Task: estimate the r²SCAN result for a lanthanum-for-scandium substitution (La_{Sc}) in Zn2AgSc (space group Fm-3m) (1/8 substitution).
Answer: substitutional energy 0.69 eV